calcium tin oxide (Ca₂SnO₄) (space group Pbam), (100)-oriented surface, film 8.6 angstroms in thickness
functional: HSE06@PBE
valence band maximum below the vacuum level: 6.92 eV

SnSi7C8 (space group Cm), neutral C vacancy (site 8 of 8), 32-atom cell, from the pure elements
functional: DFT-LDA
remark: doubtful: it includes the strain energy of another functional's geometry
defect formation energy: 2.42 eV